When the point defect Al_Sn in cassiterite (tin dioxide) (charge +1, spin 1, about C1 symmetry, nucleus: Sn with 6 O at 2.06 to 2.09 Å, 3.68 Å from the atom with the most spin) is calculated with DD-PBE0 on HSE06 geometries (remark: the isotropic part lacks core polarization), the a_iso(¹¹⁹Sn) is 14.6 MHz and the ¹¹⁹Sn dipolar hyperfine coupling T (A∥ = a_iso + 2T) is -0.27 MHz.